| Crystal | Space group | Theory | Calculated band gap [eV] |
|---|---|---|---|
| BaZnAsO | P-3m1 | HSE06 hybrid DFT | 0.33 |
| TaBr2Cl2 | #71 | HSE06 hybrid DFT | 2.13 |